{"formula": "InGa2Al3As4P2", "sg": "P1", "xc": "r²SCAN", "remark": "doubtful: it includes the strain energy of another functional's geometry", "formation energy referenced to the Cm phases of InGa2Al3P6 and InGa2Al3As6 [meV per atom]": 3.620}